ScHfIrPd(1 1 0) surface (F-43m, cubic), 11.5 Å thin film by DFT-HSE06 → E_vac − EF 3.8 eV
Sc6Zn4CdSi (Cmmm) by DFT-PBEsol → N(E) within ~0.4 eV of EF 0.735 states/eV per atom, mixing enthalpy with respect to Cmmm Sc6Zn5Si and Cmmm Sc6Cd5Si 9.449 meV/atom
TiAuAl(1 1 0) surface (I4mm, tetragonal), 4.1 Å thin film by DFT-HSE06 → N(E) within ~0.2 eV of EF 0.979 states/eV per atom
Sc2N, (001) film, about 7 Å thick, with titanium in place of the outermost scandium by PBEsol+SOC → N(E) within ~0.2 eV of EF 1.058 states/eV per atom, largest single-site spin moment (m_max) 0.368 μ_B, largest single-atom μ_orb (magnitude) 0.005 μ_B
Mn2FeGa (P4/mmm, tetragonal), neutral interstitial He atom, supercell size: 32 atoms, reference: pure elements by DFT-r2SCAN (remark: doubtful: it relaxed to a cell whose proportions differ from the given one's by over 8%) → defect formation enthalpy ΔHf 4.2 eV
MgCu5 (C2/m, monoclinic) by DFT (LDA) → N(E) within ~0.2 eV of EF 0.313 states/eV per atom
TiAl6 (C2/m), (100) surface, 9.5 Å film by WC → N(E) within ~0.2 eV of EF 0.594 states/eV per atom
In2Te (P-3m1, trigonal) by r²SCAN+SOC → N(E) within ~0.2 eV of EF 0.302 states/eV per atom, Fermi velocity averaged over the Fermi surface 7.882 10⁵ m/s
Ag2CdGeTe3S (P1, triclinic) by DFT-PBEsol → volume per atom 29 Å³/atom
ZrTi5C6 (P4/mmm, tetragonal), neutral Ti-site vacancy (site 2 of 3), 48-atom host supercell by DFT-HSE06 → N(E) within ~0.4 eV of EF 0.141 states/eV per atom
Rb2PdCl3I (Amm2, orthorhombic), neutral Rb-site vacancy, 28-atom host supercell by PBE0 → calculated largest gap near EF 1.635 eV, calculated energy separation between the highest filled and lowest empty states 1.597 eV, net μ_spin per cell 1 μ_B, largest single-site spin moment (m_max) 0.319 μ_B
cristobalite-type PNO (I212121, orthorhombic), neutral N-site vacancy, 48-atom host supercell by DFT-HSE06 → average outward displacement of the defect's nearest neighbors -0.018 Å, maximum atomic displacement in the host lattice 0.094 Å
SrCa4O5 (C2/m), (010) surface, 3.4 Å film by DFT-HSE06 → calculated bandgap energy 3.3 eV
MgHOF (Pnma, orthorhombic), P at the O position, 1 in every 8 substituted by DFT-r2SCAN → substitutional energy 7.3 eV
PdTl2 (I4/mcm, tetragonal), Pt at the Pd position, 1 in every 8 substituted by DFT-PBEsol → substitutional energy 0.3 eV
γ-Nb4N3 (I4/mmm), Re substituting for Nb (5-fold site), 1 in 20 by r²SCAN+SOC (remark: doubtful: it includes the strain energy of another functional's geometry) → substitutional energy 2.9 eV
Fr2AgAuCl6(1 0 0) surface (I4/mmm, tetragonal), 14.5 Å thin film by r²SCAN+rVV10 → electron affinity 5.0 eV
Pd3PtZnCd (I4/mmm, tetragonal) by DFT-r2SCAN → B0 166 GPa
Co21Ga2B6 (Fm-3m), Ir substituting for Co (next to 2 B), 1 in 21 by PBEsol+DMFT → maximum dynamically screened moment of a d shell in the paramagnetic state 0.510 μ_B, largest equal-time local magnetic moment of any d shell 1.562 μ_B
Mn2Rh3Sb (P-3m1) by DFT-PBEsol → lowest zone-centre optic mode frequency (negative when imaginary) 126.0 1/cm
Pd2P (Fm-3m), Pt substituting for Pd, 1 in 16 by PET-OMat-S (machine-learned potential) → substitutional energy 0.1 eV
Sc2ZrNiAu2Al3, (010) film, approximately 12 Å in thickness, {10-10}-oriented with respect to the parent hexagonal axes by HSE12s → calculated bandgap energy 0.0 eV
BaTeSe2 (P4mm, tetragonal) by r²SCAN+SOC → N(E) within ~0.4 eV of EF 0.225 states/eV per atom
hexagonal GaP, Li at the Ga position, 1 in every 18 substituted by DFT-PBEsol (remark: doubtful: it includes the strain energy of another functional's geometry) → substitutional energy 1.7 eV
K2Se5(0 1 0) surface (C2/m, monoclinic), 12.4 Å thin film by GW (G0W0 from r²SCAN) → calculated minimum direct band gap 2.163 eV
Mg2NiAg(1 1 0) surface (Fm-3m, cubic), 8.9 Å thin film by DFT-r2SCAN → surface formation energy 1.1 J m-2
MgCu2SiSSe3 (Cm, monoclinic), Cl at the S position, 1 in every 4 substituted by r²SCANh → calculated largest gap near EF 1.297 eV, calculated energy separation between the highest filled and lowest empty states 1.297 eV, net μ_spin per cell 1 μ_B, largest single-site spin moment (m_max) 0.252 μ_B
In2Ga13Al9N15P9 (Cm), middle pair by r²SCAN+SOC → N(E) within ~0.4 eV of EF 0.054 states/eV per atom
La2BiTe (I41/amd), (001) surface, 9.7 Å film by DFT-r2SCAN → surface formation energy 0.5 J m-2
ordered Sn0.3125Ge0.3125Si0.375 (Cm, monoclinic) by PET-OMat-S (machine-learned potential) → heat of formation 0.1 eV/atom
ordered Cd0.5Hg0.5Te (P21/c, monoclinic), sheet, 1 ML by HSE06+D3(BJ) → electron affinity 3.9 eV
RuZnSn4 (I4/mcm), neutral Zn-on-Ru antisite, 24-atom cell by DFT-r2SCAN → average outward displacement of the defect's nearest neighbors 0.059 Å, maximum atomic displacement in the host lattice 0.075 Å